tetragonal Ru2NbSn (I4/mmm) was studied in DFT-r2SCAN, where its stiffness matrix element C11 equals 336 GPa, its stiffness matrix element C12 equals 183 GPa, its stiffness matrix element C13 equals 182 GPa, its stiffness matrix element C33 equals 331 GPa, its stiffness matrix element C44 equals 91.1 GPa and its stiffness matrix element C66 equals 149 GPa.